First-principles data

According to PBEsol on HSE06 geometries, a substitutional Au atom adjacent to a substitutional Te atom in Si-I (charge 0, spin 1/2, about Cs symmetry, nucleus: Si with 4 Si at 2.36 to 2.37 Å, 5.9 Å from the atom with the most spin, mean of 2 alike) has a net unpaired spin inside the atomic Voronoi polyhedron of 0.033 electrons.
At the r²SCAN on HSE06 geometries level, Si on Hf's site next to interstitial H in HfO2 (Pca21) (charge 0, spin 1/2, about C1 symmetry, nucleus: Si with 3 O at 1.64 to 1.66 Å and 1 H at 1.88 Å, part of the defect and with the most spin) (remark: this charge is never the stable one; the electron may be partly the host's own) shows a net unpaired spin inside the atomic Voronoi polyhedron of 0.389 electrons.
According to r²SCAN on HSE06 geometries, substitutional S on the C site adjacent to the C vacancy in 4H-SiC (P6_3mc) (4H polytype, charge +1, spin 1/2, on the hexagonal site of C and the quasi-cubic site of C, about Cs symmetry, nucleus: C with 4 Si at 1.87 to 1.90 Å, 1.88 Å from the atom with the most spin, mean of 2 alike) has a net unpaired spin inside the atomic Voronoi polyhedron of 0.070 electrons.
At the r²SCAN on HSE06 geometries level, substitutional Mg on the Hf site adjacent to substitutional W on the Hf site in hafnium zirconium oxide (HfZrO4) (Pc) (polar orthorhombic phase, Hf and Zr in alternate (001) planes, charge -1, spin 1/2, about C1 symmetry, nucleus: Mg with 6 O at 2.07 to 2.26 Å, part of the defect, 3.64 Å from the atom with the most spin) shows a net unpaired spin inside the atomic Voronoi polyhedron of 0.000 electrons.
According to HSE06, substitutional Nb on the Zr site adjacent to the O vacancy in monoclinic ZrO2 (charge -1, spin 1, on the O site with 4 Zr at a mean 2.21 Å, about C1 symmetry, nucleus: Zr with 6 O at 2.01 to 2.32 Å, 3.3 Å from the atom with the most spin) has a net unpaired spin inside the atomic Voronoi polyhedron of -0.011 electrons, a s-orbital spin population in the atom's PAW sphere of -0.003 electrons, a Np↑ − Np↓ in the atom's PAW sphere of -0.001 electrons and a d-orbital spin population in the atom's PAW sphere of -0.004 electrons.